Simulation summary

crystal, symmetry, functional, a [angstrom], c [angstrom], ρ_calc [g/cm3], average nearest-neighbor distance [angstrom]
ordered Cd0.5Hg0.5S, P-4m2, LDA, 4.103, 5.775, 6.441, 2.503